crystal & space group & case & functional & distance between the titanium and boron atoms in the most energetically favorable arrangement found [angstrom] \\
\hline
ruthenium & P63/mmc & pair of substitutional titanium (replacing ruthenium) and interstitial boron atoms, supercell with 96 lattice sites & DFT-r2SCAN & 2.12 \\